crystal & space group & functional & result \\
\hline
hafnium silicon telluride & I4/mmm & r2SCAN+D4 & magnetic moment 0.00 μB/atom \\
KN₃H & P1 & HSE06 & theoretical band gap 3.63 eV \\